Computed values

compound	space group	case	method	remark	result
Mn3Sn	P6_3/mmc	-	DFT-LDA	doubtful	density of states within about 0.2 eV of the Fermi energy 1.154 states/eV per atom; electron spin polarization in an energy window around E_F 24.89 %
FeCo2Ni3	P4mm	-	DFT (PBEsol)	-	density of states within about 0.2 eV of the Fermi energy 1.085 states/eV per atom; electron spin polarization in an energy window around E_F -65.61 %; largest on-site spin moment 2.457 μB
ZrB12	Fm-3m	(001) surface, 3.7 Å film	DFT-LDA	-	density of states within about 0.2 eV of the Fermi energy 0.446 states/eV per atom
AuCuSn2	P312	(11-20) slab, 3.7 Å slab	DFT-LDA	-	density of states within about 0.2 eV of the Fermi energy 0.448 states/eV per atom
TaInSe2	P-6m2	(11-20) slab, 10.2 Å slab	DFT (PBEsol)	-	density of states within about 0.2 eV of the Fermi energy 0.366 states/eV per atom
B3N2P	Cm	(010) slab, 8.0 Å slab	DFT (PBE)	-	density of states within about 0.2 eV of the Fermi energy 0.068 states/eV per atom
SrSnP	-	(100) film, roughly 9 angstroms thick, using the ordered phase's crystallographic axes	DFT (PBEsol)	-	density of states within about 0.2 eV of the Fermi energy 0.356 states/eV per atom
MoTiC2	P-6m2	(11-20) slab, 3.6 Å slab	RPBE	-	density of states within about 0.2 eV of the Fermi energy 0.652 states/eV per atom
La3Sn	Pm-3m	(111) slab, 5.8 Å slab	DFT (PBE)	-	density of states within about 0.2 eV of the Fermi energy 1.116 states/eV per atom
GePb2	I-4m2	(100) slab, 4.7 Å slab	DFT (PBE)	-	density of states within about 0.2 eV of the Fermi energy 0.681 states/eV per atom
MnFeCo	P3m1	-	DFT-LDA	-	density of states within about 0.2 eV of the Fermi energy 1.351 states/eV per atom; ⟨v_F⟩ 2.983 10⁵ m/s
Mo	-	(110) slab, 11.2 Å slab	optB86b-vdW	-	density of states within about 0.2 eV of the Fermi energy 0.844 states/eV per atom
fcc Co	-	(111) slab, 4.0 Å slab	DFT (PBEsol)	-	density of states within about 0.2 eV of the Fermi energy 0.773 states/eV per atom; electron spin polarization in an energy window around E_F -58.21 %; largest on-site spin moment 1.662 μB
CoCu	P-6m2	(11-20) surface, 6.1 Å film	DFT (PBE)	-	density of states within about 0.2 eV of the Fermi energy 1.044 states/eV per atom; electron spin polarization in an energy window around E_F -70.63 %; largest on-site spin moment 1.814 μB
RuAl	-	(110) film, thickness of about 11 Å, with substitution of the outermost Al by Ti	DFT (PBE)	-	density of states within about 0.2 eV of the Fermi energy 0.714 states/eV per atom
L12 Fe3Pt	Pm-3m	(111) slab, 8.5 Å slab	DFT (PBEsol)	-	density of states within about 0.2 eV of the Fermi energy 1.214 states/eV per atom; largest on-site spin moment 2.779 μB
B2 RuSi	-	-	DFT (PBE)	-	density of states within about 0.2 eV of the Fermi energy 0.127 states/eV per atom
Ta2VSi6	C222	(001) slab, 19.6 Å slab	vdW-DF	-	density of states within about 0.2 eV of the Fermi energy 0.629 states/eV per atom
Ti2ZrCN2	I4mm	(110) slab, 4.4 Å slab	r2SCAN meta-GGA	-	density of states within about 0.2 eV of the Fermi energy 0.463 states/eV per atom
Zn2Al3	Immm	(001) slab, 21.2 Å slab	DFT (PBEsol)	-	density of states within about 0.2 eV of the Fermi energy 0.362 states/eV per atom
CrNb2CN2	Immm	(001) slab, 9.2 Å slab	DFT (PBEsol)	-	density of states within about 0.2 eV of the Fermi energy 0.427 states/eV per atom; electron spin polarization in an energy window around E_F 11.96 %; largest on-site spin moment 1.891 μB
SbNbSe4	P2/m	-	DFT (PBE)	-	density of states within about 0.2 eV of the Fermi energy 0.208 states/eV per atom
TiCrSb2	-	(10-10) film, thickness of about 14 Å, with substitution of the outermost Sb by P	DFT (PBEsol)	-	density of states within about 0.2 eV of the Fermi energy 0.632 states/eV per atom; electron spin polarization in an energy window around E_F 13.06 %; largest on-site spin moment 2.518 μB
FeB-type TiSi	-	(100) slab, 6.5 Å slab	PBE+D2	doubtful	density of states within about 0.2 eV of the Fermi energy 0.553 states/eV per atom